Calculations on a (012)-oriented surface of intermetallic La13Ga2 (P-1, #2) with DFT-r2SCAN (remark: perhaps lowered by a distortion) yield a surface energy of 0.75 J/m2.

Calculations on a (311)-oriented surface of Heusler Ni2ZrGa (Fm-3m, #225) (spin-restricted) with DFT-r2SCAN yield a surface energy of 1.98 J/m2.